When LiBiI4 (P2/m) is calculated with G0W0 from r²SCAN (with r²SCAN's spin-orbit coupling added), the calculated direct QP gap (G₀W₀+SOC) is 2.47 eV and the calculated offset of the smallest direct gap above the band gap in G0W0 with SOC is 0.10 eV.